compound & symmetry & system & theory & remark & result & measured \\
\hline
Cs2RbTaO8 & I-42m, #121 & nitrogen substituting for oxygen (7-fold site), 1 in 16 & DFT (PBE) & - & cell spin magnetic moment 1 Bohr magnetons; largest local magnetic moment (spin contribution) 0.743 Bohr magnetons & - \\
Zr4Ru2N & Fd-3m & Ti substituting for Zr (6-fold site), 1 in 16 & DFT (PBEsol) & - & ΔE_sub -0.37 eV & - \\
molybdenum diarsenide(100) surface & C2/m, #12 & 15.8 Å film & DFT (PBE) & doubtful: it includes the strain energy of another functional's geometry & surface energy 1.07 J m⁻² & - \\
MgZn3O4 & Pm, #6 & - & r2SCAN meta-GGA & - & orientationally averaged effective hole mass (harmonic average) 0.749 m_0 & - \\
NaCl-type thorium mononitride & - & - & DFT (PBEsol) & - & heat of formation -1.69 eV/atom & formation enthalpy = -2.03 eV/atom (single crystal, 298 K) \\
Cr3Si & Pm-3n & As substituting for Si, 1 in 8 & DFT (PBEsol) & - & length of lattice vector a 4.472 Å; average bond length at the dopant site (12 nearest neighbors) 2.519 Å; atomic volume change ΔΩ/Ω0 0.458 % & - \\
PbSnSeTe & R3m, #160 & - & HSE06@PBE & - & calculated bandgap energy 0.15 eV & - \\
MgZnO2(11-20) surface & R3m, #160 & 4.8 Å film & r2SCAN meta-GGA & - & electron affinity (EA) 3.16 eV & - \\
Mg2GeSiN4 & Pc, #7 & - & MACE-MPA-0 (machine-learned potential) & - & heat of formation -0.94 eV/atom & - \\
HfTi2Fe & P4/mmm & - & PET-OMat-S (machine-learned potential) & - & bulk modulus K 122 GPa & - \\
tetragonal diplatinum silicide & - & - & DFT (PBEsol) & - & mean density of states in a window of roughly ±0.2 eV centred on EF 0.249 states/eV per atom; average Fermi velocity 10.50 10⁵ m/s & - \\
Bi2NbVO8 & I-4m2, #119 & - & DFT (PBEsol) & doubtful & CBM effective mass 2.27 m_0 & - \\
gold & - & slab model of the (111) surface, about 7 Å thick, with Ni for the outermost Au & DFT-LDA & - & mean density of states in a window of roughly ±0.2 eV centred on EF 2.228 states/eV per atom; spin polarisation in the vicinity of the Fermi level -80.62 %; largest local magnetic moment (spin contribution) 0.655 Bohr magnetons & - \\
ScAu3(0001) surface & P6_3/mmc, #194 & 4.8 Å film & DFT (PBE) & - & surface energy 0.87 J m⁻² & - \\
AlSb & F-43m & - & DFT (PBEsol) & doubtful & Voigt-Reuss-Hill Poisson ratio ν_VRH 0.273; polycrystalline transverse sound velocity 2.614 km s⁻¹; Debye temperature (elastic) 280.8 K & Poisson's ratio = 0.33 (zincblende), transverse speed of sound = 2.84 km/s, Debye temperature = 292 K (referred to 0 K) \\
ζ-Nb4C3 & - & boron substituting for carbon (site 2 of 2), 1 in 12 & DFT (PBEsol) & - & ΔE_sub 0.39 eV & - \\
tungsten mononitride(10-10) surface & P6_3mc, #186 & 5.1 Å film & DFT (PBE) & doubtful & mean density of states in a window of roughly ±0.4 eV centred on EF 0.803 states/eV per atom & - \\
Hf2ZrSe6 & P-3m1, #164 & phosphorus substituting for selenium (site 1 of 3), 1 in 24 & HSE06 hybrid DFT & doubtful & cell spin magnetic moment 0.499 Bohr magnetons; largest local magnetic moment (spin contribution) 0.087 Bohr magnetons & - \\
NiZnAl4(100) surface & I422, #97 & 12.1 Å film & DFT (PBEsol) & - & WF 4.29 eV & - \\
Hf2ZrSnO8 & Pm, #6 & - & DFT (PBEsol) & doubtful: the cell and its end members may not have kept one structure & mixing energy relative to HfZrO4 and HfSnO4 in the P21/m structure 5.392 meV atom⁻¹ & - \\
LaNiBN & P4/nmm, #129 & - & DFT (PBE) & - & mean density of states in a window of roughly ±0.2 eV centred on EF 0.450 states/eV per atom & - \\
TlBiCl4 & Cmmm, #65 & - & DFT (PBEsol) & - & mean atomic volume 34.1 Å³ per atom & - \\
WSSe & Cm, #8 & 2D form, 3 layers & r2SCAN+D3(BJ) & doubtful & ionisation energy 5.08 eV & - \\
GaAlNP(11-20) surface & P3m1, #156 & 8.7 Å film & PET-MAD-S 1.6 (machine-learned potential) & - & surface energy 0.42 J m⁻² & - \\